Simulation summary

tetragonal RhLaBN in No. 129, (0 0 1)-oriented surface, 7.5 Å slab
functional: r2SCAN
mean distance to the nearest neighbour: 1.962 Å
distance between the film's outermost nuclei: 5.060 Å
shortest distance between two atoms: 1.439 Å